{"compound": "rhombohedral AlGeSe", "space_group": "R-3m", "method": "r²SCAN+rVV10", "bulk modulus [GPa]": 38}
{"compound": "orthorhombic AuVO3", "space_group": "Pnna", "method": "r²SCAN+U", "volume [Å³/atom]": 20}
{"compound": "RbLaSi2Te2O12", "space_group": "P-3", "method": "r²SCAN+rVV10", "calculated band gap [eV]": 4.3}
{"compound": "tetragonal SrLaCu2Ge2N2(111) surface", "space_group": "P4mm", "method": "r²SCAN", "remark": "on the second side of (111), nearest to La and N", "barrier to splitting adsorbed NH3 in r2SCAN [eV]": 0.60, "transition-state energy for splitting NH3 in r2SCAN [eV]": -0.17, "energy of NH3's fragments side by side in r2SCAN [eV]": -0.51}
{"compound": "WOsIr2", "space_group": "Pmmn", "method": "r²SCAN", "net magnetic moment [μB/atom]": 0.0}
{"compound": "cubic Li3B3Te2O12", "space_group": "Ia-3d", "method": "HSE", "calculated least direct gap [eV]": 5.18}
{"compound": "orthorhombic MgAlB6", "space_group": "Cmce", "method": "r²SCAN", "bulk modulus [GPa]": 147}
{"compound": "hexagonal PtReN2", "space_group": "P-6m2", "system": "rich: N", "method": "r²SCAN", "surface energy of the lowest termination of the easiest face at the N-rich limit [J/m²]": 2.65, "work function of the lowest termination of the easiest face at the N-rich limit [eV]": 4.87}
{"compound": "monoclinic Cs15Ca16NiI16Br32", "space_group": "Cm", "method": "r²SCAN0", "formation energy [eV/atom]": -2.2}
{"compound": "FeAlSi", "space_group": "Fdd2", "method": "r²SCAN", "formation energy [eV/atom]": -0.2}
{"compound": "monoclinic Fe12CN2", "space_group": "C2/c", "method": "r²SCAN", "shear modulus [GPa]": 75, "Young's modulus [GPa]": 195}
{"compound": "monoclinic Lu2HgO4", "space_group": "C2/m", "method": "r²SCAN", "shear modulus [GPa]": 54, "Young's modulus [GPa]": 143}
{"compound": "orthorhombic LiCu3SiSe4", "space_group": "Pnma", "system": "H interstitial defect", "method": "r²SCAN, against HSE06's band edges", "defect's donor level, below the conduction-band bottom [eV]": 1.07, "defect's acceptor level, above the valence-band top [eV]": 0.59, "defect's deepest level, from the nearer band edge [eV]": 0.59, "formation energy of interstitial H⁺ at the valence-band top [eV]": 1.09}
{"compound": "HfZrN2IBr", "space_group": "Pm", "method": "r²SCAN", "volume [Å³/atom]": 24}
{"compound": "monoclinic Mg14Cd6Zn14SnSe35", "space_group": "Cm", "method": "HSEsol", "formation energy [eV/atom]": -1.0}
{"compound": "tetragonal Ca15OsO16", "space_group": "P4/mmm", "method": "r²SCAN", "formation energy [eV/atom]": -3.0}